compound & system & theory & remark & result \\
\hline
adsorbed Al(acac)(CH3) on molybdenum (321) & acac: acetylacetonate & rev-vdW-DF2 & - & net Bader charge on the adsorbate -0.53 e; work function change on adsorption (one adsorbate per 1.11 nm²) -0.60 eV; highest harmonic wavenumber of the adsorbate 3051 cm-1 \\
Hf(OMe)4 adsorbed on amorphous SiO2 with 4.1 OH per nm² & molecular adsorbate, areal density 0.69 nm⁻² & r2SCAN+rVV10 & one small patch, and a learned potential made the glass; the surface is metastable, as it has a lower form & net Bader charge on the adsorbate 0.04 e; vacuum level shift on adsorption -0.36 eV \\
EtCp-covered Rh(111) surface (2.5 ligands/nm²) with one H adatom added & lateral cell area: 1.57 nm² & rev-vdW-DF2 & - & net Bader charge on the adsorbate -0.19 e; work function change on adsorption 0.04 eV; highest harmonic wavenumber of the adsorbate 1119 cm-1 \\
adsorbed Al(CH3)2 on Ru(0001) & - & rev-vdW-DF2 & some starts fell apart, so it may be short-lived & net Bader charge on the adsorbate 0.77 e; work function change on adsorption (one adsorbate per 1.02 nm²) -0.47 eV; highest harmonic wavenumber of the adsorbate 3024 cm-1 \\
Hf(OtBu)4 adsorbed on 4H-SiC(0001), with one OH on each top Si atom & molecular adsorbate, areal density 0.56 nm⁻² & r2SCAN+rVV10 & an idealized termination & net Bader charge on the adsorbate 0.03 e; vacuum level shift on adsorption -0.03 eV \\
tricarbonyl(1,3-cyclohexadiene)ruthenium adsorbed on amorphous HfO2 with 6.7 OH per nm² & molecular adsorbate, areal density 0.84 nm⁻² & r2SCAN+rVV10 & one small patch, and a learned potential made the glass & net Bader charge on the adsorbate -0.03 e; vacuum level shift on adsorption 0.43 eV \\
Ti(NMe2)4 adsorbed on bare β-Ga2O3(010) & molecular adsorbate, areal density 0.73 nm⁻² & r2SCAN+rVV10 & partly dissociated, with a bond stretched by over 18%; the surface is metastable, as it has a lower form; a bond of the surface opens & net Bader charge on the adsorbate 0.38 e; vacuum level shift on adsorption -0.92 eV \\
1,2,4-triazole adsorbed on W(110), with half a layer of O in threefold hollows (2×1) & coverage 0.88 per nm², intact & r2SCAN+rVV10 & at best metastable, as a reacted form is lower in r2SCAN+rVV10 & net Bader charge on the adsorbate 0.08 e; work function change on adsorption -0.58 eV \\
SF6 adsorbed on H-terminated Si(100)-(2×1) with one H per dimer atom & molecular adsorbate, areal density 0.85 nm⁻² & r2SCAN+rVV10 & at best metastable, as a reacted form is lower in r2SCAN+rVV10 & net Bader charge on the adsorbate -0.04 e; vacuum level shift on adsorption -0.04 eV \\
Mo(NH3)(CO)3* on the Mo/N-terminated β-Mo2N(001) surface & - & rev-vdW-DF2 & - & net Bader charge on the adsorbate -2.03 e; work function change on adsorption (one adsorbate per 1.08 nm²) -0.79 eV; highest harmonic wavenumber of the adsorbate 3446 cm-1 \\
octafluorocyclobutane adsorbed on bare Ir(111) & molecular adsorbate, areal density 0.98 nm⁻² & r2SCAN+rVV10 & - & net Bader charge on the adsorbate -0.07 e; work function change on adsorption -0.20 eV \\
adsorbed OCHNCHCO on Cu(111) & - & rev-vdW-DF2 & - & net Bader charge on the adsorbate -1.13 e; work function change on adsorption (one adsorbate per 0.9 nm²) -0.23 eV; highest harmonic wavenumber of the adsorbate 3014 cm-1 \\
HCHO/hydroxylated anatase TiO2(001), terminal OH density 4.7 nm⁻² & molecular adsorbate, areal density 0.78 nm⁻² & r2SCAN+rVV10 & the real surface's reconstruction is left out; at best metastable, as a reacted form is lower in r2SCAN+rVV10 & net Bader charge on the adsorbate 0.03 e; vacuum level shift on adsorption -0.18 eV \\
adsorbed NH3 on hydroxylated alpha-Al2O3(0001), 15.3 bridging OH/nm² & molecular adsorbate, areal density 0.73 nm⁻² & r2SCAN+rVV10 & - & net Bader charge on the adsorbate 0.04 e; vacuum level shift on adsorption 0.15 eV \\